First-principles data

Q: What does PBEsol on HSE06 geometries give for the iron–lithium complex (Fe(Ga)–Li(i)) in beta-Ga2O3 in C2/m, monoclinic (charge state +1, total spin 5/2, Ga site with CN = 6 (avg. Ga–O 2.00 Å), point group ≈ C1)?
A: The spin population summed over all Fe atoms is 4.06 electrons, the spin population summed over all Ga atoms is 0.06 electrons, the spin population summed over all Li atoms is 0.01 electrons and the spin population summed over all O atoms is 0.87 electrons.

Task: estimate the LAK on r2SCAN geometries result for an O atom (bonded to 4 Zn; 3.18 Å from the defect) at an O vacancy with one H 2.7 Å away (charge -1; as H on metal; the missing O was bonded to 4 Zn; the metals nearest to the vacant site are Zn at 1.6 Å, Zn at 1.7 Å, Zn at 1.7 Å, Zn at 2.8 Å and Zn at 3.1 Å) in In-Zn-O in the amorphous phase (In:Zn at. ratio 1:5) (remark: such values missed their lab check; a learned potential made the glass; metals trap two of the electrons, and in HSE06 such forms are almost never as stable as charge +1).
Answer: ¹⁷O QCC (C_Q) 3.11 MHz